First-principles data

Q: What does r²SCAN+rVV10 give for a C atom (bonded to O and Co; one of 2 alike) of intact adsorbed Co2(CO)8 on clean (111) surface of copper (surface coverage 1.14 nm⁻²) (remark: at best metastable, as a reacted form is lower)?
A: The length of the C–O bond is 1.14 Å, the length of the C–Co bond is 1.76 Å and the z − z(top heavy atom of the adsorbate-free surface) is 4.0 Å.